Computed values

According to r2SCAN+rVV10, the etch step (*Si)2(*SiF)SiF + F2(g) → (*Si)(*SiF)SiF2 + *SiF (F2 breaking the Si-Si back bond; doped with P; P in place of a subsurface Si, two bonds from the site) on (2×1) Si(100) with one fluorine atom chemisorbed on each atom of the surface dimers (cell area 1.18 nm²) (remark: a state is metallic, and so sensitive to the k-mesh; for very heavy doping, and the dopant's effect is uncertain by about 0.1 eV) has a zero-point correction to the reaction energy (from the separated reactants to the product) of 0.07 eV.

According to r2SCAN+rVV10, the etch step F2(g) → F (on a further Ge) + F (on the site's own Ge), with none of the surface's bonds parted, though Ge-Ge is stretched to 3.0 Å (the first reaction of F2 near the Ge-Ge back bond of (*Ge)2GeF2; once the site has reacted with 1 HF) on Ge(100)-(2×1), with one H on each dimer atom (1.28 nm² cell) has a zero-point correction to the reaction energy (from the separated reactants to the product) of 0.02 eV.